Computed values

Calculations on an N vacancy with added 2 H near the interface of pseudomorphic Al0.25Ga0.75N on GaN(0001) (1.0 Å into the Al0.25Ga0.75N from interface 1, the Ga face, (0001), of GaN against Al0.25Ga0.75N) with DFT-HSE06 (remark: one site in one model; shallow levels aren't counted) yield a stable charge with the Fermi level at the VBM of GaN of 3 e and a stable charge with the Fermi level at the CBM of GaN of 1 e.
Calculations on the recoil ejection of SiCl3 from the surface of surface formed when 13.5 Cl atoms per nm² are added to clean Si(100) with p(2×2) dimer buckling (kick along the outward normal to the group SiCl3 as a whole, which has 1 Si-Si bond to the surface and whose Si lies 1.88 Å below the highest atom, 1.18 nm² cell at 0 K, one trajectory after a recoil of 3.445 eV, the departing fragment being the kicked atoms with any ligands that hung on them, less any that have broken away) with r2SCAN molecular dynamics (remark: may be off, as the trajectory didn't conserve energy well) yield a magnetic moment within the departing fragment's atomic spheres (at 23.68 fs) of 0.00 μB, a magnetic moment within the departing fragment's atomic spheres (at 51.5 fs) of 0.00 μB, a magnetic moment within the departing fragment's atomic spheres (at 83.3 fs) of 0.00 μB, a magnetic moment within the departing fragment's atomic spheres (at 131 fs) of 0.00 μB, a magnetic moment within the departing fragment's atomic spheres (at 270.11 fs) of 0.08 μB and a magnetic moment within the departing fragment's atomic spheres (at 373.45 fs) of 0.09 μB.
With HSE06 on r2SCAN geometries, we obtain for the O atom (of those within 4 Å) whose 1s level changes most at an O vacancy holding one H (charge +1) in amorphous Ga$_2$O$_3$ (remark: such values missed their lab check; a learned potential made the glass; some sites include a lasting rearrangement of the glass) a size of the quadrupole coupling C_Q of ¹⁷O (mean over 24 sites) of 5.83 MHz, a size of the quadrupole coupling C_Q of ¹⁷O (lowest of 24 sites) of 2.66 MHz, a size of the quadrupole coupling C_Q of ¹⁷O (highest of 24 sites) of 7.54 MHz and a scatter (1σ) of the size of the quadrupole coupling C_Q of ¹⁷O (over 24 sites) of 1.08 MHz.
Calculations on diffusion of the pair of substitutional P and a vacancy on Si sites along the (103)[010] symmetric tilt grain boundary in C11b WSi2 with RPBE (remark: not checked against measurements) yield a migration barrier (along [010]) of 1.56 eV, a migration barrier (along [-301]) of 1.81 eV, a migration barrier in the easiest direction minus the bulk's of 0.67 eV and a migration barrier in the easiest direction minus the bulk's, plus the segregation energy of -0.38 eV.
With HSE06-D3//r2SCAN+rVV10, we obtain for HNMe2 adsorbed on GaN(10-10), with one OH on each top Ga and one H on each top N (coverage 1.01 × 10¹⁴ cm⁻², molecular state) (remark: not checked against measurements) an adsorption energy (negative if bound) of -0.70 eV.
With r2SCAN+rVV10, we obtain for a free-standing (001) film of 6 cation layers cut from polar orthorhombic (Pca21) ZrO2 (polar axis c, 1×2 cell, with 2 × (OH⁻ added on the positive face and H⁺ added on the negative face), doped with 1 La for Zr and 1 interstitial H per 53 Å² cell, dopants in the outermost cation layer at the polarization's negative face) (remark: not checked against measurements) a mean change on doping in the bond vectors of cation layer 1 (counted from the polarization's positive face) of 0.01 Å, a mean change on doping in the bond vectors of cation layer 2 (counted from the polarization's positive face) of 0.01 Å, a mean change on doping in the bond vectors of cation layer 3 (counted from the polarization's positive face) of 0.02 Å, a mean change on doping in the bond vectors of cation layer 4 (counted from the polarization's positive face) of 0.05 Å, a mean change on doping in the bond vectors of cation layer 5 (counted from the polarization's positive face) of 0.18 Å and a mean change on doping in the bond vectors of cation layer 6 (counted from the polarization's positive face) of 0.31 Å.
Calculations on boron in place of an copper atom in amorphous Cu$_{50}$Ta$_{50}$ (mean value over the sites sampled) with PBEsol on r2SCAN geometries (remark: not checked against measurements; a learned potential made the glass; only 2 sites gave a value) yield a substitution energy (against bulk B and bulk Cu) of 0.04 eV.
With DFT-HSE06, we obtain for Li on Zn's site next to N on O's site in InGaZnO4 (space group P2/m) (with its cations ordered, on the O site with 2 Ga + 2 Zn neighbours at a mean 2.03 Å, net spin 1 μB at charge +3 and 2 μB at charge +2, in a metastable form at charge +3) (remark: it has rearranged away from the named sites; one charge is never the lowest (negative U); one charge would lose its carrier to a band) a transition level above valence band (+3/+2) of -0.08 eV and a transition level below conduction band (+3/+2) of 3.10 eV.
With harmonic transition-state theory on optB88-vdW//rev-vdW-DF2, we obtain for the reaction Ir(Me-amd)(CO)2* → Ir(CH3NC(CH3)NCH2)(CO)2* + H* on Ir(111) precovered with 1.9 Me-amd per nm² (1.61 nm² cell, Me-amd: N,N'-dimethylacetamidinate) (remark: the same calculation in rev-vdW-DF2 missed its lab check on clean surfaces' barriers; may be too fast, as any rise to the separated fragments isn't counted) a log10 of the forward rate constant in s⁻¹ (200 °C) of 8.2, a log10 of the forward rate constant in s⁻¹ (300 °C) of 9.0, a log10 of the forward rate constant in s⁻¹ (400 °C) of 9.6 and a log10 of the reaction probability per collision from the gas (300 °C, if the layer doesn't block it) of 0.0.
With r2SCAN molecular dynamics, we obtain for one impact of a neutral 35 eV Ar atom on clean (100) surface of MgO (incident along the normal, aimed at a point 0.1 Å from the highest Mg atom, on a line that passes 0.10 Å from Mg at the top and 0.09 Å from O 2.1 Å below the top, slab at 0 K, depths below the host's highest atom, negative above it) (remark: the total energy wasn't well conserved; one trajectory, not a mean) a kinetic energy of the slab (at 208.3 fs) of 10.31 eV.
Calculations on C bound to the Al vacancy in tetragonal AlN$_2$Ti (space group #141) (C adjacent to 1 N, with N of the host shifted off the regular lattice sites) with DFT-r2SCAN (remark: rough, from a coarse k-mesh) yield a relaxation volume of 8.5 Å³.
Calculations on an O atom (bonded to 3 Ga at 1.85 to 1.93 Å) in amorphous In-Ga-Zn oxide (In:Ga:Zn = 1:2:1) (defect-free, quenched sample 5) with HSE06 on r2SCAN geometries (remark: such values missed their lab check; a learned potential made the glass) yield a quadrupole coupling C_Q of ¹⁷O of 4.64 MHz.
With DFT-r2SCAN, we obtain for asymmetric coincidence-site-lattice GB in bcc Mo, Σ = 75, 52.2°, (3 $\bar{4}$ 0)/(2 $\bar{1}$1 10), with H interstitial (MLFF-screened site, rank 190 out of 210 counting from the most stable, areal solute concentration 0.67 atoms/nm²) a shortest H-Mo distance of 1.83 Å, a Bader charge of the H solute of -0.55 e and a Voronoi volume of the H solute of 8.8 Å³.
Calculations on a P–Ti defect pair (PSi–TiHf) in hafnon (HfO$_4$Si) (C1-symmetric defect with net charge -2) with DFT-r2SCAN yield a mean distance from P to 3 O neighbours (for the defect's P) of 1.571 Å and a net spin moment of 1 μB.
Calculations on diffusion of Pd along the fcc Rh Σ5 (310)[001] symmetric tilt GB with DFT-r2SCAN (remark: this method missed its lab check) yield a migration barrier of the pair of substitutional Pd and a vacancy on Rh sites (along [001]) of 1.15 eV and a migration barrier of the pair of substitutional Pd and a vacancy on Rh sites (along [1-30]) of 1.16 eV.
With r2SCAN-D4//ωB97X-D3(BJ), we obtain for the gas-phase dissociative ionization e⁻ + WCl5(thf) → WCl4(thf)⁺ + Cl + 2 e⁻ (thf: tetrahydrofuran) (remark: not checked against measurements) a thermochemical threshold energy at 0 K of 10.04 eV.